{"formula": "In0.71Al0.22Zn0.07Ox glass", "xc": "r²SCAN+rVV10", "remark": "a learned potential made the glass", "high-frequency relative permittivity (ε_∞)": 4.12, "zero-frequency dielectric constant": 15.3}
{"formula": "SiCNH glass (atomic ratio Si:C:N:H = 45:23:11:21, density 2.408 g/cm³)", "xc": "r²SCAN+rVV10", "remark": "a learned potential made the glass", "high-frequency relative permittivity (ε_∞)": 6.63, "zero-frequency dielectric constant": 9.82}
{"formula": "Al0.7Sr0.3Ox glass", "xc": "r²SCAN+rVV10", "remark": "a learned potential made the glass", "high-frequency relative permittivity (ε_∞)": 2.83, "zero-frequency dielectric constant": 9.87}
{"formula": "amorphous Si oxynitride with 18% N", "xc": "r²SCAN+rVV10", "remark": "a learned potential made the glass", "high-frequency relative permittivity (ε_∞)": 2.47, "zero-frequency dielectric constant": 4.57}
{"formula": "amorphous Si57B43 oxide", "xc": "r²SCAN+rVV10", "remark": "a learned potential made the glass; the cells have voids", "high-frequency relative permittivity (ε_∞)": 2.10, "zero-frequency dielectric constant": 3.57}
{"formula": "TaTiOx glass (Ta:Ti = 90:10)", "xc": "r²SCAN+rVV10", "remark": "a learned potential made the glass", "high-frequency relative permittivity (ε_∞)": 4.34, "zero-frequency dielectric constant": 20.9}
{"formula": "aluminum hafnium oxynitride glass (Al0.54Hf0.46O1.603N0.084)", "xc": "r²SCAN+rVV10", "remark": "a learned potential made the glass", "high-frequency relative permittivity (ε_∞)": 3.69, "zero-frequency dielectric constant": 14.5}
{"formula": "SnSiOx glass (Sn:Si = 71:29)", "xc": "r²SCAN+rVV10", "remark": "a learned potential made the glass", "high-frequency relative permittivity (ε_∞)": 3.55, "zero-frequency dielectric constant": 11.0}
{"formula": "hafnium aluminum silicon zirconium oxynitride glass (Hf0.76Al0.14Si0.05Zr0.05O1.11N0.547)", "xc": "r²SCAN+rVV10", "remark": "a learned potential made the glass", "high-frequency relative permittivity (ε_∞)": 5.14, "zero-frequency dielectric constant": 21.0}
{"formula": "silicon aluminum lanthanum oxynitride glass (Si0.51Al0.34La0.15O0.896N0.573)", "xc": "r²SCAN+rVV10", "remark": "a learned potential made the glass", "high-frequency relative permittivity (ε_∞)": 3.47, "zero-frequency dielectric constant": 10.5}
{"formula": "Ge–As–Se glass (10 at.% Ge, 17 at.% As and 73 at.% Se)", "xc": "r²SCAN+rVV10", "remark": "a learned potential made the glass", "high-frequency relative permittivity (ε_∞)": 7.07, "zero-frequency dielectric constant": 9.59}
{"formula": "amorphous In94Zn6 oxide", "xc": "r²SCAN+rVV10", "remark": "a learned potential made the glass", "high-frequency relative permittivity (ε_∞)": 4.56, "zero-frequency dielectric constant": 16.6}
{"formula": "Hf0.55La0.36Ta0.09Ox glass", "xc": "r²SCAN+rVV10", "remark": "a learned potential made the glass", "high-frequency relative permittivity (ε_∞)": 4.32, "zero-frequency dielectric constant": 23.7}
{"formula": "Ge–Se–S glass (32 at.% Ge, 43 at.% Se and 25 at.% S)", "xc": "r²SCAN+rVV10", "remark": "a learned potential made the glass", "high-frequency relative permittivity (ε_∞)": 5.43, "zero-frequency dielectric constant": 7.56}
{"formula": "Zn0.48Sn0.35Ga0.17Ox glass", "xc": "r²SCAN+rVV10", "remark": "a learned potential made the glass", "high-frequency relative permittivity (ε_∞)": 4.09, "zero-frequency dielectric constant": 14.9}
{"formula": "amorphous Al75Hf25 oxynitride with 12% N", "xc": "r²SCAN+rVV10", "remark": "a learned potential made the glass", "high-frequency relative permittivity (ε_∞)": 3.51, "zero-frequency dielectric constant": 11.4}
{"formula": "amorphous Zr85La15 oxynitride with 30% N", "xc": "r²SCAN+rVV10", "remark": "a learned potential made the glass", "high-frequency relative permittivity (ε_∞)": 5.54, "zero-frequency dielectric constant": 27.3}
{"formula": "amorphous Nb33Al29Ti20Ge18 oxide", "xc": "r²SCAN+rVV10", "remark": "a learned potential made the glass", "high-frequency relative permittivity (ε_∞)": 3.98, "zero-frequency dielectric constant": 14.7}
{"formula": "Y0.66Zr0.18Si0.09Hf0.07Ox glass", "xc": "r²SCAN+rVV10", "remark": "a learned potential made the glass", "high-frequency relative permittivity (ε_∞)": 3.92, "zero-frequency dielectric constant": 18.1}
{"formula": "La0.5Ta0.5Ox glass", "xc": "r²SCAN+rVV10", "remark": "a learned potential made the glass", "high-frequency relative permittivity (ε_∞)": 4.23, "zero-frequency dielectric constant": 21.8}
{"formula": "hafnium lutetium oxynitride glass (Hf0.84Lu0.16O0.768N0.768)", "xc": "r²SCAN+rVV10", "remark": "a learned potential made the glass", "high-frequency relative permittivity (ε_∞)": 6.02, "zero-frequency dielectric constant": 28.6}
{"formula": "Al0.46La0.38Hf0.16Ox glass", "xc": "r²SCAN+rVV10", "remark": "a learned potential made the glass", "high-frequency relative permittivity (ε_∞)": 3.62, "zero-frequency dielectric constant": 17.1}
{"formula": "Ge–Si–Te glass (19 at.% Ge, 44 at.% Si and 37 at.% Te)", "xc": "r²SCAN+rVV10", "remark": "a learned potential made the glass", "high-frequency relative permittivity (ε_∞)": 13.3, "zero-frequency dielectric constant": 18.0}
{"formula": "Ge–S glass (32 at.% Ge and 68 at.% S)", "xc": "r²SCAN+rVV10", "remark": "a learned potential made the glass", "high-frequency relative permittivity (ε_∞)": 4.19, "zero-frequency dielectric constant": 5.93}